Computed values

RPBE//rev-vdW-DF2 run on CH3CH2OH adsorbed on ethylbenzene-precovered Ru(0001) (1.3 PhEt/nm²), 1.59 nm² cell, PhEt: ethylbenzene (remark: the same calculation in rev-vdW-DF2 missed its lab check on clean surfaces) finished: adsorption energy (negative if bound) = 0.16 eV
HSE06 on r2SCAN+rVV10 geometries run on polar orthorhombic (Pca21) HfO2 with Ca on 3.12% of the cation sites and compensating vacancies on 1.56% of the O sites, clamped to the polar phase's (111) plane at 0% biaxial strain, in its own lowest orientation, one quasi-random Hf31CaO63 cell (remark: not checked against measurements) finished: highest filled level relative to the polar Pca21 film's (aligned at the anions) = 0.00 eV, lowest empty level relative to the polar Pca21 film's (aligned at the anions) = 0.00 eV
PBEsol ΔSCF on r2SCAN+rVV10 geometries run on clean Mo(110), surface Mo atom (bonded to H and 10 Mo, and to C and Ga of the adsorbate; 0.2 Å above the adsorbate-free surface's top heavy atom) beside reacted GaEt3 (split into C4H10Ga (on Mo) and C2H5 (on Mo)), coverage 0.89 per nm² (remark: its lab check passed, but had no case like this; other products may be lower) finished: core-level Mo 3d5/2 binding energy (from the Fermi level, calibrated to one measured line) = 227.96 eV, core-level Mo 3d5/2 binding-energy shift (relative to the substrate's own line) = 0.06 eV
rev-vdW-DF2//r2SCAN+rVV10 run on clean Si(001)-2×1, with one Sb atom in the nearest like top site that isn't bonded to the site, reaction GeH4(g) → GeH3* + H* (dissociative adsorption) at the two atoms of one dimer (bare Si and bare Si), 2.36 nm² cell (remark: r2SCAN+rVV10 missed its lab check on barriers) finished: activation barrier (from the adsorbed state) = 0.36 eV, transition-state energy (relative to the separated reactants) = -0.01 eV, reverse barrier = 2.22 eV